Simulation summary

According to HSE, a neutral Si vacancy defect in cobalt aluminum silicide CoAlSi (P2_1/m) (36-atom supercell) (remark: doubtful: the average over energy may be far from the value at the Fermi level itself, and can even change the other way) has a density of states within about 0.4 eV of the Fermi level of 0.270 states/eV per atom.

According to GGA-PBEsol, Sb substituting for Si in Sc2AlSi2 (C2/m) (1 in 12) has a density of states within about 0.4 eV of the Fermi level of 0.452 states/eV per atom.

At the r2SCAN+SOC level, Zn substituting for Ga in intermetallic VGa2Al8 (P-1) (substituted fraction x = 1/6) shows a density of states within about 0.4 eV of the Fermi level of 0.396 states/eV per atom.

According to r2SCAN-L, MgTiZn6 (P4/mmm) has a density of states within about 0.4 eV of the Fermi level of 0.542 states/eV per atom.

At the r2SCAN+SOC level, Ta substituting for Ti in Ti2C (I41/amd) (1 in 16) shows a density of states within about 0.4 eV of the Fermi level of 0.496 states/eV per atom.

At the GGA-PBEsol level, Hg substituting for Au in intermetallic AuAg3 (Pnma) (substituted fraction x = 1/8) shows a density of states within about 0.4 eV of the Fermi level of 0.256 states/eV per atom.

At the HSE06+D3(BJ) level, a neutral Te vacancy (site 2 of 2) in Hf3Se4Te2 (P3m1) (36-atom cell) shows a density of states within about 0.4 eV of the Fermi level of 0.171 states/eV per atom.

At the WC level, Ba2Rh (P-3m1) shows a density of states within about 0.4 eV of the Fermi level of 0.580 states/eV per atom.

According to N12, intermetallic Au7Cd2Ag (Cm) has a density of states within about 0.4 eV of the Fermi level of 0.281 states/eV per atom and an energy of mixing from Au7Ag3 and Au7Cd3 in the C2/m structure of -8.809 meV/atom.

According to SG4, AlInBi4Se8 (P2/m) has a density of states within about 0.4 eV of the Fermi level of 0.392 states/eV per atom.

At the HSE level, Mn substituting for Ti in intermetallic TiNb2Al2 (P4/mbm) (substituted fraction x = 1/6) shows a density of states within about 0.4 eV of the Fermi level of 0.509 states/eV per atom, a spin polarisation near the Fermi level of 3.37 % and a largest spin moment on one atom of 4.319 μB.

At the r²SCAN level, a neutral Nb vacancy defect (site 1 of 3) in intermetallic Ta2Nb5 (I4/mmm) (35-atom supercell) shows a density of states within about 0.4 eV of the Fermi level of 1.312 states/eV per atom.